Calculated properties

When orthorhombic copper monoxide [Cmce, no. 64] (-2.4% biaxial strain in the (001) plane) is calculated with rev-vdW-DF2, the near-Fermi-level density of states (DOS, window half-width ≈ 0.2 eV) is 0.813 states/eV per atom, the energy relative to the unstrained structure is 7.490 meV/atom and the mean in-plane stress (negative in compression) is -4.647 GPa.
We ran DFT (PBEsol) on monoclinic CrTi$_2$ZrC$_4$ [C2/m, no. 12] (-1% biaxial strain in the (001) plane) and found that its near-Fermi-level density of states (DOS, window half-width ≈ 0.2 eV) is 0.457 states/eV per atom, its spin polarization around the Fermi energy is 37.77 %, its maximum local spin moment is 1.074 μ_B, its energy relative to the unstrained structure is 3.588 meV/atom and its mean in-plane stress (negative in compression) is -5.306 GPa.
We ran DFT-LDA on rhombohedral Ti$_2$Zr$_2$HfN$_5$ [R$\bar{3}$m, no. 166] (-1.6% biaxial strain in the (0001) plane) and found that its near-Fermi-level density of states (DOS, window half-width ≈ 0.2 eV) is 0.373 states/eV per atom.
We ran WC on orthorhombic NiZrSi$_4$ [Amm2, no. 38] (at 4 GPa) and found that its near-Fermi-level density of states (DOS, window half-width ≈ 0.2 eV) is 0.498 states/eV per atom.
When a nanosheet of molybdenum(IV) telluride is calculated with DFT-LDA (remark: doubtful), the near-Fermi-level density of states (DOS, window half-width ≈ 0.2 eV) is 0.217 states/eV per atom.
When monoclinic Cd$_4$SrBaSi$_4$ [Cm, no. 8] (+3% biaxial strain in the (001) plane, other dimensions held) is calculated with DFT (PBEsol) (remark: doubtful), the near-Fermi-level density of states (DOS, window half-width ≈ 0.2 eV) is 0.334 states/eV per atom.
We ran vdW-DF on tetragonal WNbO$_5$ [I4mm, no. 107] (on the lattice of TiWO5) and found that its near-Fermi-level density of states (DOS, window half-width ≈ 0.2 eV) is 0.273 states/eV per atom.
When cubic Sn$_3$Eu [Pm$\bar{3}$m, no. 221] is calculated with DFT (PBEsol) (remark: not the ground state; doubtful), the near-Fermi-level density of states (DOS, window half-width ≈ 0.2 eV) is 0.555 states/eV per atom and the mean carrier speed at the Fermi energy is 3.574 10⁵ m/s.